Formula, Space group, Case, Functional, Remark, Result, expt.
hafnium mercury boride Hf₅Hg₂B₈, P-3m1, -, r2SCAN, -, calculated band gap 0.00 eV, -
As7 Cs4 Cu12 O32 Rb8 Sb1, R3m, -, r2SCAN, -, shear modulus 14 GPa; Young's modulus 34 GPa, -
Cd1 N2 Si1, Pna2₁, point defect Agᵢ, "r2SCAN, against HSE06's band edges", -, "defect's deepest level, from the nearer band edge 0.29 eV", -
Sm5ZrN6, P63/mmc, -, r2SCAN, -, volume 15.3 Å³ per atom, -
magnesium cadmium tin telluride Mg₁₀Cd₄SnTe₁₆, Imm2, -, r2SCAN+rVV10, without LO-TO splitting, highest zone-center phonon frequency 292 cm⁻¹, -
ordered Ge₀.₁₂₅Si₀.₈₇₅, P6₃mc, -, r2SCAN+rVV10, -, volume 20.3 Å³ per atom, -
zinc nickel iron oxide Zn₅Ni₂₄FeO₃₀, C2/m, -, r2SCAN+U, -, formation energy -1.30 eV per atom, -
ordered InAs₀.₂₅P₀.₇₅, I-42m, -, r2SCANh, -, calculated least direct gap 1.27 eV; calculated band gap with spin-orbit coupling 1.22 eV; density 4.97 g/cm³; energy above competing phases 4 meV/atom, -
InNHCl, Pm, -, HSE06+D3, -, calculated band gap 1.29 eV, -
Ti₅Hg₄ intermetallic, P4/nmm, -, r2SCAN, -, net magnetic moment 0.00 μB per atom, -
actinium bismuth oxide Ac₂BiO₂, Cmce, -, r2SCAN, -, net magnetic moment 0.00 μB per atom, -
Sr3LuScO6, Cmcm, -, r2SCAN, -, volume 15.7 Å³ per atom, -
KYPt₄ intermetallic, P-3m1, -, r2SCAN, -, surface energy of the lowest termination of the easiest face 0.13 J/m²; work function of the lowest termination of the easiest face 1.40 eV, -
Cu1 Sb1 Te1, P1, -, r2SCAN, -, density 6.35 g/cm³; cohesive energy 2.88 eV/atom; states at Fermi level 0.525 per eV per atom, -
magnesium nickel oxide Mg₃NiO₄, Cmmm, (100) face, r2SCAN+U, -, surface energy 1.11 J/m², -
sodium dysprosium oxide NaDyO₂, Fd-3m, -, r2SCAN+rVV10, -, mean electron effective mass 0.70 electron masses, -
yttrium magnesium indium sulfide YMgInS₄, P4₁22, (110) face, r2SCAN+rVV10, -, ionization potential 6.18 eV, -
In30 Mg1 S8 Se40 Tc1(001) surface, P1, -, r2SCAN+rVV10, -, surface energy 0.39 J/m², -
sodium rhodium silicide NaRhSi, P4/nmm, -, r2SCAN+rVV10, -, formation energy -0.57 eV per atom, -
Ta2MoO6, P-31m, (10-12) surface, r2SCAN+U+rVV10, -, surface energy 1.09 J/m², -
palladium copper nitride PdCu₃N, Pm-3m, (310) face, r2SCAN, -, work function 4.73 eV, -
Na2MoO4, Fd-3m, -, HSE06, -, calculated least direct gap 6.16 eV; density 3.61 g/cm³, "optical gap = 4.57 eV (absorption edge from [F(R)hv]^2 plot, UV-Vis diffuse reflectance), density = 3.6 g/cm³ (cubic, H1_1 type)"
TaReBe, Cmcm, (021) surface, r2SCAN, -, adsorption energy of whole CH4 in r2SCAN -0.34 eV, -
potassium tin sulfide K₂Sn₂S₅, C2/c, (110) face, r2SCAN, -, ionization potential 5.36 eV, -
yttrium copper oxide YCu₂O₄, C2/c, (110) face, r2SCAN+U+rVV10, may be polar, surface energy 1.81 J/m², -
Al2 Cs3 F6 H3, P6₃/m, -, "PBEsol's bands and phonons, by Fröhlich's formula", -, Fröhlich coupling α of the more strongly coupled carrier 26.5, -
I2 Nb1 Se2, C2/m, -, r2SCAN+rVV10, -, calculated least direct gap 1.24 eV, -
Ti9Pt2C8, R-3m, -, r2SCAN, -, volume 11.1 Å³ per atom, -
vanadium nickel boride VNiB, Cmcm, "(010) face, NM calculation", r2SCAN, -, work function 4.87 eV, -
bismuth telluride Bi₁₂Te₁₇, C2/m, -, r2SCAN+rVV10, -, volume 43.3 Å³ per atom, -
NaGeSi₁₂C₁₂H₉, P1, -, HSEsol, -, calculated band gap 3.48 eV, -
ScZrMnAl3, P63mc, -, r2SCAN, -, volume 17.6 Å³ per atom, -